Computed values

Ba2TiSnO6 (space group P4/mmm)
functional: PET-OMat-S (machine-learned potential)
average volume per atom: 14 Å^3/atom